Calculated properties

Calculations on a C atom (in C2H5Zn; bonded to 3 H and C) of the adsorbed product of the step ZnEt2 → ZnEt* + Et* on bare TiO2 rutile (110) surface (areal coverage of 0.87 per square nanometer) with HSE06 ΔSCF on r2SCAN+rVV10 geometries (remark: its lab check passed, but had no case like this; the product may have lower forms) yield a core-level C 1s binding energy (from the vacuum level of the adsorbate-free surface, calibrated to one measured line) of 290.13 eV.

With RPBE//r2SCAN+rVV10, we obtain for the reaction Ga* + CH3CN(g) → Ga(CH3CN)* at a top Ga atom (originally bonded to 5 F) on 5-fold site on the GaF3(01-12) surface (surface area of 2.01 nm² per cell) (remark: not checked against measurements) a reaction energy of the ligand's uptake of -0.96 eV.

With DD-r2SCAN, we obtain for the N-vacancy pair (N_C–Va_C) in 4H-SiC (C(h) and C(k) sites, total magnetization 1 μ_B (q = 0) and 0 μ_B (q = -1)) (remark: such values missed their lab check) an emission width at 0 K (electron capture at charge 0) of 0.42 eV and an emission width at 0 K (hole capture at charge -1) of 0.39 eV.

Calculations on the Au-S pair (Au_Si–S_Si) in diamond cubic Si (charge 0, spin 1/2, about Cs symmetry, nucleus: Au with 3 Si at 2.35 to 2.38 Å and 1 S at 2.77 Å, part of the defect and with the most spin) with HSE06 (remark: transition-metal guests' couplings missed their lab check; the orbital term is left out, and may be large) yield a principal ¹⁹⁷Au hyperfine value (smallest in size) of -3.65 MHz, a principal ¹⁹⁷Au hyperfine value (middle in size) of -60.5 MHz, a principal ¹⁹⁷Au hyperfine value (largest in size) of -70.9 MHz and a core-polarization part of the isotropic ¹⁹⁷Au hyperfine coupling of -6.42 MHz.

With r2SCAN+rVV10//rev-vdW-DF2, we obtain for the reaction Al(CH3)* → Al* + CH3* on Al-terminated Ni2Al3(10-11) (remark: the same calculation in rev-vdW-DF2 missed its lab check; the barrier may be too low, as DFT didn't follow the whole path) an activation barrier from the adsorbed reactant of 0.81 eV.

With HSE06, we obtain for an O vacancy with added H near the interface of nitrided SiO2 on the polar faces of 4H-SiC (0.6 Å into the amorphous SiO2 from interface 2, the C face, (000-1), of 4H-SiC against nitrided SiO2) (remark: one site in one model; this method missed its lab check) an isotropic Si-29 hyperfine coupling of the atom with the most spin (charge state 0) of -1054.7 MHz.

Calculations on one impact of a neutral 50 eV Kr atom on fluorinated monoclinic HfO2(-111) with 18.3 × 10¹⁴ F atoms/cm² (θ = 0° from the surface normal, impact parameter b = 1.14 Å (F, height 1.0 Å) and 1.30 Å (Hf, depth 0.5 Å), T_slab = 0 K, depth = 0 at the topmost host atom, negative above) with r2SCAN molecular dynamics (remark: one trajectory, not a mean) yield a kinetic energy of the projectile (at 39.3 fs) of 17.02 eV, a kinetic energy of the projectile (at 44.7 fs) of 13.16 eV, a kinetic energy of the projectile (at 97.2 fs) of 0.91 eV, a kinetic energy of the projectile (at 160.2 fs) of 2.45 eV, a kinetic energy of the projectile (at 232.2 fs) of 3.52 eV and a kinetic energy of the projectile (at 274.2 fs) of 3.54 eV.

With r2SCAN, we obtain for the Ge-vacancy pair (Ge_Ga–Va_Ga) in α-GaN (total spin moment of 1 μB in the -1 charge state and 0 μB in the -2 charge state) a mass-weighted displacement ΔQ between the charge states (-1/-2) of 1.41 amu^½ Å and a largest displacement of an atom between the charge states (-1/-2) of 0.08 Å.

Calculations on the reaction ZnEt2 → ZnEt* + Et* (dissociative adsorption) on AlN(10-10) surface, no adsorbates or surface termination groups (A = 0.93 nm² per surface cell) with r2SCAN+rVV10 (remark: not checked against measurements) yield a reaction energy (from the separated reactants to the product) of -2.84 eV.

With RPBE//r2SCAN+rVV10, we obtain for the reaction O-SiHCl2* + H2 → O-SiH2Cl* + HCl (co-reactant's ligand exchange; following O-H* + SiHCl3 → O-SiHCl2* + HCl; the grafted Si is bonded to one O of the surface) on α-cristobalite SiO2(101) with 4.9 single silanols per nm² (1.63 nm² cell) (remark: r2SCAN+rVV10 missed its lab check on barriers) an activation barrier (from the adsorbed state) of 2.14 eV, a transition-state energy (relative to the separated reactants) of 2.16 eV and a reverse barrier (from the adsorbed products) of 1.19 eV.

With r2SCAN on HSE06 geometries, we obtain for Pt on a lattice site in diamond-cubic Ge (at the measured lattice, charge +1, spin 1/2, about C3v symmetry, nucleus: Ge with 4 Ge at 2.45 Å, 8.05 Å from the atom with the most spin, mean of 3 alike) (remark: sensitive to the k-mesh) a net spin on the atom (in its Voronoi cell) of 0.008 electrons.

Calculations on an extra Ar atom in amorphous WSi2 (mean over cells, no tunneling) with RPBE + harmonic transition-state theory on rescaled r2SCAN geometries and vibrations (remark: not checked against measurements; a site's energy may be too low, if the glass itself settled; a cell of the glass isn't fully settled; the settled glass's own saddles weren't calculated, which makes the barrier unsure; a most stable site has a host atom moved to another place, and a lower one may have been missed; the chain of hops may not join up in DFT; mostly host atoms move at a saddle, so the prefactor is poor; for H in metallic glasses such barriers are mostly above the measured ones; a learned potential made the glass; may be off by several orders of magnitude) yield a log10 of the diffusivity in m²/s (25 °C) of -80.9, a log10 of the diffusivity in m²/s (100 °C) of -66.0 and a log10 of the diffusivity in m²/s (400 °C) of -39.6.

Calculations on the Ga-Si pair (Ga_Hf–Si_Hf) in ordered Hf0.5Zr0.5O2 (No. 7) (polar orthorhombic phase, Hf and Zr in alternate (001) planes, charge -1, C1 symmetry, local vibrational mode: the 3rd highest of 3) with r2SCAN yield a share of the mode's kinetic energy (on the defect's Si) of 0.38, a share of the mode's kinetic energy (on an O 1.66 Å from the defect's Si, the higher in share of 2 such) of 0.35, a share of the mode's kinetic energy (on an O 1.68 Å from the defect's Si) of 0.08 and a share of the mode's kinetic energy (on an O 1.66 Å from the defect's Si, the lower in share of 2 such) of 0.06.

With LAK with a full core hole on r2SCAN geometries, we obtain for an O atom (neighbours Ga at 1.85 Å (which has 4 O), Ga at 1.87 Å (4 O), Ga at 1.97 Å (5 O)) (the higher in binding energy of 2 such) in amorphous Ga-Zn-O with Ga:Zn = 2:1 (pristine, quenched model 3, 1 eV broadening, energies calibrated against the measured ZnO peak) (remark: not checked against measurements; a learned potential made the glass) a peak cross-section of the O K-edge absorption (1st of 2 peaks) of 1.34 Mb and a peak cross-section of the O K-edge absorption (2nd of 2 peaks) of 0.98 Mb.

With PBEsol, we obtain for Sb adatom at a close-packed Ir(100) step (remark: not checked against measurements) an adsorption energy at the step's foot, from the free atom (negative if bound) of -5.989 eV.

With r2SCAN+rVV10, we obtain for atomic N adsorbed on Pt(111), with a quarter layer of O in fcc hollows (2×2) (surface concentration 0.94E14 cm-2) (remark: the program warned about an electronic state; a lower site may have been missed; at best metastable, as a reacted form is lower in r2SCAN+rVV10; a bond of the surface opens) a deformation energy of the surface of 2.43 eV, an interaction energy of the deformed adsorbate and surface of -6.38 eV, a nonlocal dispersion term of the adsorption energy of -0.10 eV, a zero-point energy change on adsorption of 0.11 eV and a highest harmonic wavenumber of the adsorbate of 1263 cm-1.